Computed values

* InGaZnO4 (amorphous, surface OH: 6.9 nm⁻²), band of the scissor of CH2 bonded to C and Zn (one mode per cell) at the reacting site after the step O-H* + ZnEt2 → O-ZnEt* + C2H6, 1.2 nm² cell: PBEsol (remark: not checked against measurements; one small patch, and a learned potential made the glass; the product may have lower forms) I_IR per cell (E ⊥ surface) 0.7 km/mol
* SiO2 (amorphous, surface OH: 4.1 nm⁻²), band of the O-H stretch of weakly hydrogen-bonded OH bonded to Si (mixed with the O-H stretch of hydrogen-bonded OH bonded to Si; one mode per cell) at the reacting site before the step O-H* + O-Si(nPr)Cl2* → (O)2Si(nPr)Cl* + HCl (earlier: Si(nPr)Cl3 binds at O-H and loses Cl as HCl), 1.5 nm² cell: r2SCAN+rVV10 (remark: not checked against measurements; one small patch, and a learned potential made the glass) I_IR per cell (E ⊥ surface) 53 km/mol
* clean (0001) surface of cobalt, band of the skeletal bend at C bonded to two C, Co and N (mixed with the Co-C stretch of C bonded to two C, Co and N; the highest in wavenumber of 3 such; one mode per cell) at the reacting site after the step aniline → NHPh* + H* (aniline dissociates at a bond to H), 0.8 nm² cell: r2SCAN+rVV10 (remark: not checked against measurements; the product may have lower forms) I_IR per cell (E ⊥ surface) 1.4 km/mol
* β-Si3N4(10-10) (NH2: 4.5 nm⁻², NH: 4.5 nm⁻²), band of the free N-H stretch of hydrogen-bonded NH2 bonded to Hf and Si (one mode per cell) at the reacting site after the step N-H* + HfCl4 → N-HfCl3* + HCl, 1.3 nm² cell: r2SCAN+rVV10 (remark: not checked against measurements; the product may have lower forms) I_IR per cell (E ⊥ surface) 0.4 km/mol
* H-covered In0.5Ga0.5P(001)-2×2, band of the wag of PH2 bonded to P (one mode per cell) at the reacting site after the step PH3(g) + H* → PH2* + H2(g) (at a surface P atom; with one H on each dimer), 1.3 nm² cell: r2SCAN+rVV10 (remark: not checked against measurements; the product may have lower forms) I_IR per cell (E ⊥ surface) 0.7 km/mol
* Si(100)-(2×1), with one H on each dimer atom, band of the skeletal bend at CH bonded to two C and Ru (mixed with the antisymmetric Ru-C stretch of CH bonded to two C and Ru; the lower in wavenumber of 2 such; one mode per cell) at the reacting site after the step Si-H* + Ru(EtCp)(dmpd) → Si-Ru(EtCp)* + Hdmpd (dmpd = 2,4-dimethylpentadienyl), 1.2 nm² cell: PBEsol (remark: not checked against measurements; the product may have lower forms) I_IR per cell (E ⊥ surface) 0.8 km/mol
* hydroxylated monoclinic ZrO2(001), with 7.5 bridging OH per nm², band of the bend of OH bonded to two Zr (the highest in wavenumber of 4 such; one mode per cell) at the reacting site after the step O-H* + HfCl4 → O-HfCl3* + HCl, 1.1 nm² cell: PBEsol (remark: not checked against measurements; the product may have lower forms; rough, from few k-points) sum of the two in-plane components of the infrared intensity per cell 140 km/mol
* clean (0001) surface of ruthenium, band of the symmetric Si-Cl stretch of Cl bonded to Ru and Si (mixed with the Ru-Si stretch of Si bonded to three Cl and Ru; one mode per cell) at the reacting site after the step SiCl4 → SiCl3* + Cl*, 1.0 nm² cell: r2SCAN+rVV10 (remark: not checked against measurements; the product may have lower forms) I_IR per cell (E ⊥ surface) 1.7 km/mol
* hydroxylated monoclinic HfO2(-111) with terminal and bridging OH densities of 2.3 and 2.3 nm⁻² respectively, band of the bend of OH bonded to two Hf (mixed with the Si-O stretch of O bonded to Hf and Si; the higher in wavenumber of 2 such; one mode per cell) at the reacting site after the step O-H* + SiMe3Cl → O-SiMe3* + HCl, 1.3 nm² cell: r2SCAN+rVV10 (remark: not checked against measurements; the product may have lower forms) I_IR per cell (E ⊥ surface) 110 km/mol
* hydroxylated (0001) surface of α-Al2O3 at a bridging OH coverage of 15.3 nm⁻², band of the bend of OH bonded to two Al (mixed with the Mo-O stretch of O bonded to Al and Mo; the 2nd highest in wavenumber of 4 such; one mode per cell) at the reacting site after the step O-H* + MoCl5 → O-MoCl4* + HCl, 1.4 nm² cell: r2SCAN+rVV10 (remark: not checked against measurements; the product may have lower forms) I_IR per cell (E ⊥ surface) 41 km/mol
* (2×1)-O on Mo(110), 0.5 ML, threefold hollow adsorption, band of the antisymmetric C-H stretch of CH3 bonded to Si (6 modes per cell) at the reacting site after the step SiMe3(NMe2) → SiMe3* + NMe2*, 1.1 nm² cell: rev-vdW-DF2 (remark: not checked against measurements; the product may have lower forms) I_IR per cell (E ⊥ surface) 14 km/mol
* saturated AlN(10-10) with one Al–OH bond per topmost Al and one N–H bond per topmost N, band of the antisymmetric Si-C stretch of CH3 bonded to Si (mixed with the rock of CH3 bonded to Si; 2 modes per cell) at the reacting site after the step O-H* + SiMe3(NMe2) → O-SiMe3* + HNMe2, 0.9 nm² cell: PBEsol (remark: not checked against measurements; the product may have lower forms; rough, from few k-points) sum of the two in-plane components of the infrared intensity per cell 2.1 km/mol